Calculated properties

the lithium calcium orthosilicate(100) surface in I-42m, #121 (slab thickness = 10.0 Å) was studied in BLYP+D3(BJ), where its ionization potential equals 6.60 eV.

Arsenic replacing selenium (As_Se) in a sheet of In₂SeS (1 of 8 replaced) was studied in WC, where its ionization potential equals 5.73 eV.

The (11-20) surface of AgAlTe2 in R-3m (8.2 Å film) was studied in PBE, where its ionization potential equals 5.54 eV.

Within rev-vdW-DF2, a freestanding sheet of Ge₂BiSb₃Te₈ in Pm, #6 (1L) (remark: doubtful) is found to have an ionization potential of 4.74 eV.

Within PBEsol, the HInO₂(100) surface in Pmn2₁, #31 (slab thickness = 6.6 Å) is found to have an ionization potential of 6.76 eV.

Within PBE+D3(BJ), the InGa₂AlP₄(010) surface in Cm, #8 (slab thickness = 4.0 Å) is found to have an ionization potential of 5.71 eV.

Within PBEsol, fluorine replacing oxygen (F_O) (site 3 of 3) in a sheet of SbAsO₄ (1 of 16 replaced) is found to have an ionization potential of 5.78 eV.

the InGa₃AlAs₅(010) surface in Cm, #8 (slab thickness = 8.3 Å) was studied in HSE06@PBE, where its ionization potential equals 5.41 eV.

the chalcopyrite silver indium disulfide(110) surface (slab thickness = 8.2 Å) was studied in HSE06@PBE, where its ionization potential equals 6.59 eV.

Within HSE06@PBE, the (11-20) surface of LaYO3 in P3m1 (3.8 Å film) is found to have an ionization potential of 5.61 eV.

Within PBE0@PBE, a sheet of InAlSeTe in P3m1 (2 layers) (remark: doubtful) is found to have an ionization potential of 5.41 eV.

Within r2SCAN, the (001) surface of SC16 GaAs in Pa-3 (7.1 Å film) is found to have an ionization potential of 5.49 eV. Experimentally, GaAs (F-43m) has an ionisation energy of 5.25 eV ((001) face, c(4x4) reconstruction, work function plus Fermi level position 0.4 eV).

Within PBEsol, the cubic strontium difluoride(311) surface (slab thickness = 5.3 Å) is found to have an ionization potential of 5.78 eV. In experiments on SrF2 (Fm-3m), the ionisation energy is 10.96 eV (printed as work function, Fermi energy plus half the gap).

Within HSE06@PBE, the B1 aluminium nitride(001) surface (slab thickness = 14.2 Å) is found to have an ionization potential of 5.57 eV. In experiments on AlN (P63mc), the ionisation energy is 9.5 eV (air-exposed epitaxial film, unchanged after sputter and anneal, synchrotron ARUPS).

Within PBE, the Te₈S(100) surface in C2, #5 (slab thickness = 14.7 Å) is found to have an ionization potential of 4.53 eV.

Within PBE, the In₃Ga₂P₅(100) surface in I-4m2, #119 (slab thickness = 8.2 Å) is found to have an ionization potential of 5.19 eV.